PET-OMat-S (machine-learned potential) run on La2AlCd (P4/mmm) finished: E_form = -0.36 eV per atom
HSE run on Cd2PtAg (P4/mmm) finished: E_form = -0.28 eV per atom